Computed values

Crystal, Symmetry, Case, Functional, Remark, Result
SnSi4Ge5, R3m, -, DFT-LDA, -, average DOS within approximately ±0.2 eV of the Fermi level 0.065 states/eV per atom
Mo2SSe2Te, P3m1, -0.8% biaxial strain parallel to (0001), PBE+D3(BJ), without LO-TO splitting, ω_max(Γ) 428 cm^-1
Si2GeP4, P2_1/m, -, PET-OMAD-S (machine-learned potential), -, V/N 21.7 A^3/atom
PdCuSn2, Pnnm, -, MACE-MPA-0 (machine-learned potential), -, G_VRH 25.39 GPa; E_VRH 69.18 GPa